Simulation summary

According to r2SCAN on HSE06 geometries, the F-Mn pair (FN–MnGa) in wurtzite GaN (#186) (charge +1, spin 5/2, about Cs symmetry, nucleus: Ga with 4 N at 1.91 to 1.97 Å, 3.2 Å from the atom with the most spin, mean of 2 alike) (remark: the isotropic part lacks core polarization; in a test radical the isotropic part was over 25% off the all-electron value) has an isotropic ⁶⁹Ga hyperfine coupling a of 12.8 MHz and an axial ⁶⁹Ga hyperfine coupling b (A∥ = a + 2b) of 0.77 MHz.